{"formula": "VNbO5", "sg": "Cm", "case": "shear strain of +2.25% between the [010] and [100] directions", "xc": "PET-OMat-S+D3(BJ) (machine-learned potential)", "energy relative to the unstrained cell [meV/atom]": 0.481, "shear stress [GPa]": 0.494}